We ran HSE06 on r²SCAN geometries on an O atom (bonded to 1 In and 3 Zn; 2.73 Å from the defect) at an O vacancy (charge +2; the missing O was bonded to 2 In and 2 Zn; nearest metals Zn at 2.4 Å, In at 2.5 Å, Zn at 2.7 Å, In at 2.8 Å and Zn at 2.9 Å) in amorphous In-Zn mixed oxide with a molar In-to-Zn ratio of 1:1 (remark: such values missed their lab check; a learned potential made the glass) and found that its oxygen-17 quadrupolar coupling C_Q is -2.45 MHz.

We ran HSE06 on r²SCAN geometries on an O atom (bonded to 1 In and 2 Ga at 1.85 to 2.19 Å) in amorphous In-Ga-Zn oxide (In:Ga:Zn = 1:4:1) (defect-free, quenched sample 6) (remark: such values missed their lab check; a learned potential made the glass) and found that its oxygen-17 quadrupolar coupling C_Q is 5.11 MHz.

We ran DFT-r2SCAN on an O atom (bonded to 4 In; 2.75 Å from the defect) at interstitial H (charge -1; as a hydroxyl; nearest metals Zn at 2.5 Å, In at 2.5 Å, In at 2.7 Å, In at 2.8 Å and In at 3.0 Å) in a-InGaZnO (In:Ga:Zn = 4:1:1) (remark: such values missed their lab check; a learned potential made the glass; metals trap two of the electrons, and in HSE06 such forms are almost never as stable as charge +1; includes a lasting rearrangement of the glass) and found that its oxygen-17 quadrupolar coupling C_Q is -1.53 MHz and its quadrupole asymmetry parameter η is 0.85.

We ran LAK on r²SCAN geometries on an O atom (neighbours Ga at 1.85 Å (which has 5 O), In at 2.09 Å (4 O), In at 2.12 Å (6 O); 3.87 Å from the defect) at interstitial H (charge -1; as H on metal; nearest metals Ga at 1.6 Å, In at 2.0 Å, Zn at 3.0 Å, Ga at 3.1 Å and In at 3.5 Å) in amorphous In-Ga-Zn oxide (In:Ga:Zn = 2:3:1) (remark: such values missed their lab check; a learned potential made the glass; usually not the lowest form at this charge; includes a lasting rearrangement of the glass) and found that its oxygen-17 quadrupolar coupling C_Q is 4.45 MHz and its quadrupole asymmetry parameter η is 0.46.

When an O atom (bonded to 3 In; to 3 In and 1 Zn without the defect; 3.95 Å from the defect) at interstitial H (charge -1; as a hydroxyl; nearest metals Zn at 2.5 Å, Zn at 2.6 Å, Zn at 2.7 Å, Zn at 2.7 Å and Zn at 2.8 Å) in amorphous In-Zn mixed oxide with a molar In-to-Zn ratio of 1:3 is calculated with LAK on r²SCAN geometries (remark: such values missed their lab check; a learned potential made the glass; it may ionize in a larger cell; metals trap two of the electrons, and in HSE06 such forms are almost never as stable as charge +1; includes a lasting rearrangement of the glass), the oxygen-17 quadrupolar coupling C_Q is 4.25 MHz.

We ran DFT-r2SCAN on an O atom (bonded to 4 Zn; 3.10 Å from the defect) at interstitial H (charge -1; as H on metal; nearest metals Zn at 1.7 Å, In at 2.0 Å, Zn at 2.7 Å, In at 2.8 Å and Zn at 2.9 Å) in amorphous In-Zn mixed oxide with a molar In-to-Zn ratio of 1:2 (remark: such values missed their lab check; a learned potential made the glass; usually not the lowest form at this charge; includes a lasting rearrangement of the glass) and found that its oxygen-17 quadrupolar coupling C_Q is -1.35 MHz and its quadrupole asymmetry parameter η is 0.42.

We ran LAK on r²SCAN geometries on an O atom (bonded to 4 In; 3.98 Å from the defect) at two interstitial H from a split H2 (charge 0; as one H on metal and a hydroxyl; the metals nearest to either H are Zn at 1.8 Å, In at 2.0 Å, Zn at 2.5 Å, In at 2.6 Å and In at 2.6 Å) in amorphous In-Zn mixed oxide with a molar In-to-Zn ratio of 2:1 (remark: such values missed their lab check; a learned potential made the glass) and found that its oxygen-17 quadrupolar coupling C_Q is -2.02 MHz.

When an O atom (bonded to 1 In and 3 Zn; 3.55 Å from the defect) at interstitial H (charge -1; as a hydroxyl; nearest metals Zn at 2.4 Å, Zn at 2.4 Å, Zn at 2.5 Å, Zn at 2.6 Å and Zn at 2.6 Å) in amorphous In-Zn mixed oxide with a molar In-to-Zn ratio of 1:5 is calculated with HSE06 on r²SCAN geometries (remark: such values missed their lab check; a learned potential made the glass; it may ionize in a larger cell; metals trap two of the electrons, and in HSE06 such forms are almost never as stable as charge +1; includes a lasting rearrangement of the glass), the oxygen-17 quadrupolar coupling C_Q is 2.65 MHz.